Simulation summary

1. a single Mo adatom on Ru(0001) with Ti in a quarter of its top layer: transition-state theory on PBEsol with r2SCAN+rVV10's prefactor (remark: not checked against measurements; the added element's arrangement is assumed) rate constant k_hop(25 °C) per path, easiest direction 9.6e-15 s⁻¹, rate constant k_hop(100 °C) per path, easiest direction 2.1e-09 s⁻¹, rate constant k_hop(250 °C) per path, easiest direction 0.0027 s⁻¹, rate constant k_hop(400 °C) per path, easiest direction 6.4 s⁻¹
2. a single Ru adatom on Cu(111) with Al in a quarter of its top layer: transition-state theory on r2SCAN+rVV10 (remark: not checked against measurements; functionals disagree on its spin; the added element's arrangement is assumed) rate constant k_hop(25 °C) per path, easiest direction 2.9e+10 s⁻¹, rate constant k_hop(100 °C) per path, easiest direction 6.9e+10 s⁻¹
3. single Mo adatom on Ta(110) with Pt in a quarter of its top layer: transition-state theory on r2SCAN+rVV10 (remark: not checked against measurements; the added element's arrangement is assumed) rate constant k_hop(25 °C) per path, easiest direction 8.5e-13 s⁻¹, rate constant k_hop(100 °C) per path, easiest direction 8.7e-08 s⁻¹, rate constant k_hop(250 °C) per path, easiest direction 0.044 s⁻¹, rate constant k_hop(400 °C) per path, easiest direction 65 s⁻¹
4. single Rh adatom on a pseudomorphic Rh monolayer on Ir(111): transition-state theory on r2SCAN+rVV10 (remark: not checked against measurements; the program warned about an electronic state; functionals disagree on its spin; the added element's arrangement is assumed; only a scale, as the barrier is under 3 kT) rate constant k_hop(400 °C) per path, easiest direction 1.3e+11 s⁻¹
5. single Cu adatom on a pseudomorphic Cu monolayer on Rh(111): transition-state theory on PBEsol (remark: not checked against measurements; the added element's arrangement is assumed) rate constant k_hop(25 °C) per path, easiest direction 8e+10 s⁻¹
6. a single Cu adatom on Co(10-10): transition-state theory on r2SCAN+rVV10 with RPBE's prefactor (remark: this method missed its lab check on barriers; only a scale, as the barrier is under 3 kT) rate constant k_hop(25 °C) per path, easiest direction 4e+11 s⁻¹, rate constant k_hop(100 °C) per path, easiest direction 6.2e+11 s⁻¹, rate constant k_hop(250 °C) per path, easiest direction 1e+12 s⁻¹, rate constant k_hop(400 °C) per path, easiest direction 1.3e+12 s⁻¹
7. Pt_1 on clean GaN(10-10): transition-state theory on HSE06//r2SCAN+rVV10 with r2SCAN+rVV10's prefactor (remark: the same calculation in r2SCAN+rVV10 missed its lab check on barriers) rate constant k_hop(25 °C) per path, easiest direction 0.00074 s⁻¹, rate constant k_hop(100 °C) per path, easiest direction 1.0 s⁻¹, rate constant k_hop(250 °C) per path, easiest direction 3800 s⁻¹, rate constant k_hop(400 °C) per path, easiest direction 360000 s⁻¹
8. a single Co adatom on Mo(110) with Sn in a quarter of its top layer: transition-state theory on r2SCAN+rVV10 (remark: not checked against measurements; the added element's arrangement is assumed) rate constant k_hop(25 °C) per path, easiest direction 0.0025 s⁻¹, rate constant k_hop(100 °C) per path, easiest direction 2.6 s⁻¹, rate constant k_hop(250 °C) per path, easiest direction 7500 s⁻¹, rate constant k_hop(400 °C) per path, easiest direction 620000 s⁻¹
9. a single Ag adatom on one layer of pseudomorphic Ag on W(110): transition-state theory on RPBE with r2SCAN+rVV10's prefactor (remark: not checked against measurements; the clean slab's structure differs between functionals; the added element's arrangement is assumed; only a scale, as the barrier is under 3 kT) rate constant k_hop(400 °C) per path, easiest direction 8.7e+10 s⁻¹